Simulation summary

tetragonal PbTiO3 (space group P4mm) by PBE0 => calculated band gap 3.92 eV
chalcopyrite CuFeS2 by r²SCAN+D4 (remark: with PBEsol+U's ε∞) => frequency of the highest optical mode at Γ with LO–TO splitting 390 cm⁻¹
LaSbS2Br2 (space group P21/c) by r²SCANh => a-axis length 8.789 Å, unit cell dimension b 9.314 Å, cell length c 17.939 Å, crystallographic angle β 103.75 deg
Bi12SiO20 (space group I23) by rVV10 => modulus of elasticity in shear (isotropic) 32.3 GPa, orientation-averaged Young's modulus 82.5 GPa, ν (polycrystalline) 0.277, C11 123 GPa, C12 31.0 GPa, C13 31.0 GPa; vs observed: shear modulus = 33 GPa, Young's modulus = 84 GPa, Poisson's ratio = 0.28, C11 = 129.8 GPa (cubic, single crystal, 298 K), C12 = 29.4 GPa (sillenite)